First-principles data

Compound  Case  Theory  Remark  Shortest pseudocubic lattice parameter [Å]  Pseudocubic lattice parameter bpc, with apc ≤ bpc ≤ cpc [Å]  Longest edge of the pseudocubic cell [Å]
Fe-doped m-HfO2 (P21/c), 18.8 cat% Fe, with 4.69% compensating O vacancies  zero stress, one Hf26Fe6O61 special quasirandom structure (SQS)  LDA  not checked against measurements  5.046  5.076  5.211